r2SCAN predicts that Rh5Ge3 (space group Cmmm) (on the lattice of Rh5Sn3) has a mean nearest-neighbour (NN) spacing of 2.640 Å and an average distance from the Ge site to its first coordination shell of 2.819 Å.